Computed values

1. production of SiH3O⁻ plus SiF3 by dissociative attachment of a free electron to vapor-phase SiF3(OSiH3): CCSD(T)//ωB97X-D3(BJ) (remark: not checked against measurements) thermochemical threshold energy at 0 K 3.03 eV
2. OH⁻ + Sc DEA channel of gaseous Sc(OH): B2GP-PLYP-D3(BJ)//ωB97X-D3(BJ) (remark: not checked against measurements) thermochemical threshold energy at 0 K 3.16 eV
3. the gas-phase ion-pair formation e⁻ + Pt(CO)2(OH2) → Pt(CO)2⁻ + H2O⁺ + e⁻: PBE0-D3(BJ)//ωB97X-D3(BJ) (remark: not checked against measurements) thermochemical threshold energy at 0 K 11.48 eV
4. gas-phase negative ion formation via e⁻ + BHFCl → BHF + Cl⁻: ωB97M-V//ωB97X-D3(BJ) (remark: not checked against measurements) thermochemical threshold energy at 0 K 1.80 eV